Computed values

rev-vdW-DF2 predicts that ScSb3Se3Te3 in R3m, rhombohedral (remark: doubtful) has an electron band mass of 0.16 m0.

DFT (PBE) gives GeSi2N4 in Pm (-2% uniaxial strain along [001]) an electron band mass of 0.41 m0.

r2SCAN meta-GGA predicts that Zn6S2Se3Te in P3m1, trigonal has an electron band mass of 0.15 m0.

vdW-DF2 predicts that BiIn2GaO6 in R3, rhombohedral has an electron band mass of 1.13 m0.

DFT-LDA predicts that Sn5MgO6 in P4mm, tetragonal (under biaxial strain of -0.8% in the (001) plane) (remark: doubtful: the gap is so narrow that the bands may be inverted) has an electron band mass of 0.33 m0.

DFT (PBEsol) gives In2BAl3N6 in Cm, monoclinic an electron band mass of 0.26 m0.

r2SCAN+rVV10 predicts that YAl4N5 in I4/mmm, tetragonal has an electron band mass of 0.25 m0.

DFT (PBE) predicts that Li2PdP2O7 in Imma, orthorhombic has an electron band mass of 3.44 m0.

DFT (PBE) gives AlGaAsP in Pmm2 (+1.2% biaxial strain in the (010) plane) an electron band mass of 0.10 m0.

DFT-LDA predicts that Y7AlN8 in Cm, monoclinic has an electron band mass of 0.50 m0.

DFT (PBEsol) gives Li2BiNbO6 in R3, rhombohedral an electron band mass of 0.62 m0.

DFT (PBEsol) gives LiGeTaO5 in C2/c (-1.2% uniaxial strain along [010]) an electron band mass of 1.03 m0.

GFN1-xTB (tight binding) gives GeSi5N8 in Pm, monoclinic ([010]–[001] shear strain: +4.5%) an electron band mass of 0.90 m0.

DFT-LDA gives HfSi3O8 in P2, monoclinic (under biaxial strain of -0.75% in the (001) plane) an electron band mass of 0.86 m0.

r2SCAN+rVV10 predicts that LiNbO3-type magnesium titanate in R3c, rhombohedral has an electron band mass of 1.86 m0.

PBEsol+D3 predicts that LuInGa2O6 in R3, rhombohedral (under biaxial strain of -0.8% in the (0001) plane) has an electron band mass of 0.26 m0.

r2SCAN meta-GGA predicts that MgSeO in R3, rhombohedral (remark: doubtful) has an electron band mass of 0.97 m0.

RPBE predicts that chalcopyrite zinc tin phosphide has an electron band mass of 0.08 m0.

PBE+U predicts that Ta3SbO10 in Pmm2, orthorhombic has an electron band mass of 0.63 m0.

DFT (PBEsol) predicts that Sr2CaTeO6 in C2/m, monoclinic has an electron band mass of 0.49 m0.

PBE+D3(BJ) gives 3R-tungsten disulfide an electron band mass of 0.53 m0.

DFT (PBE) gives zinc metastannate (ZnSnO3) in C2/m, monoclinic (at 3 GPa) (remark: doubtful: the differences between the cells may be largely numerical noise or rounding) an electron band mass of 0.17 m0.

r2SCAN meta-GGA gives CaCo2O4 in Pnma (+0.5% uniaxial strain along [100]) an electron band mass of 1.89 m0.

DFT-LDA predicts that Ga5AlP6 in P3m1 (+0.5% uniaxial strain along [1-100]) has an electron band mass of 0.16 m0.